Crystal  Space group  System  experiment  Method  Result
La2BeO4  I-42d, no. 122  -  -  r2SCAN  calculated least direct gap 3.43 eV
CuZnGaSe2S  C222, no. 21  -  -  HSE06  volume 21.3 Å³/atom
Pd2PtCuHg2  P4mm, no. 99  (106) face  -  r2SCAN  surface energy 1.14 J/m2
RbKPt  P63/mmc  -  -  r2SCAN  calculated band gap 1.65 eV
Cr8GaGe3C4  P63/mmc, no. 194  -  -  r2SCAN  volume 11.7 Å³/atom
SnAt2  P-3m1, no. 164  -  -  r2SCAN  volume 45.3 Å³/atom
TaMn  P4/nmm, no. 129  (112) face  -  r2SCAN  surface energy 2.59 J/m2
B35 CoSn  -  -  formation enthalpy = -7 kcal/mol, or -0.152 eV/atom (298 K)  r2SCAN  formation energy 0.05 eV/atom